Computed values

* bilayer of MoSSe (Se-Mo-S from the bottom) on MoSe2 with its upper layer shifted 7/12 of the cell's long diagonal from AbA AcA stacking, sites lettered from the bottom, anions in capitals, strained to a common lattice, AbA BaB is at 1/3: r2SCAN+rVV10 (remark: not checked against measurements) stacking energy relative to AbA BaB 25.07 meV per unit cell, interlayer spacing d (between the facing atomic planes) 3.411 Å, potential step (top vacuum minus bottom vacuum) -724.6 mV